First-principles data

## interstitial O near the interface of amorphous HfO2 on amorphous InGa3Zn2O8, 0.7 Å into the amorphous HfO2 from interface 1, bonded to 2 O at charge +2, bonded to 2 Hf + 2 Zn at charge -2
r2SCAN results
remark: one site in one model; one charge is only metastable; the glass itself may hold the carrier; not converged with the cell's size; the same calculation in HSE06 missed its lab check
thermodynamic transition level ε(+2/+1) relative to the valence band maximum of amorphous InGa₃Zn₂O₈: 0.29 eV